{"formula": "tetragonal V3Ag2", "sg": "I4/mmm", "xc": "PET-OMat-S (machine-learned potential)", "shear modulus (Hill average) [GPa]": 34.96, "Young's modulus (Hill average) [GPa]": 95.70, "elastic constant C11 [GPa]": 199.8, "elastic constant C12 [GPa]": 80.69, "elastic constant C13 [GPa]": 108.5, "elastic constant C33 [GPa]": 123.3}
{"formula": "rhombohedral CaZn2SO6", "sg": "R-3", "xc": "PBEsol", "shear modulus (Hill average) [GPa]": 60.45, "Young's modulus (Hill average) [GPa]": 154.7, "Poisson's ratio (Hill average)": 0.280, "longitudinal speed of sound in a polycrystal [km/s]": 6.617, "transverse speed of sound in a polycrystal [km/s]": 3.659}
{"formula": "MgInAlO4", "sg": "R3m", "xc": "vdW-DF-cx", "shear modulus (Hill average) [GPa]": 60.31, "Young's modulus (Hill average) [GPa]": 160.1, "elastic constant C11 [GPa]": 236.4, "elastic constant C12 [GPa]": 124.8, "elastic constant C13 [GPa]": 103.6}
{"formula": "monoclinic Si2SSe3", "sg": "Cm", "xc": "PET-OMAD-S+D3(BJ) (machine-learned potential)", "remark": "doubtful: it relaxed to a cell whose proportions differ from the given one's by over 8%", "shear modulus (Hill average) [GPa]": 12.19, "Young's modulus (Hill average) [GPa]": 30.39, "Poisson's ratio (Hill average)": 0.246}